Compound	Symmetry	Theory	Remark	Enthalpy of mixing ΔH_mix from the P21/m end members HfSnO₄ and HfGeO₄ [meV per atom]
Hf₂SnGeO₈	Pm	DFT (PBE)	doubtful: the cell and its end members may not have kept one structure	45.16